Simulation summary

Formula	Symmetry	Theory	Aggregate shear-wave velocity VS [km s⁻¹]	Elastic Debye temperature θD [K]
Sr3BaS2H4	Cm, monoclinic	r2SCAN meta-GGA	2.746	321.6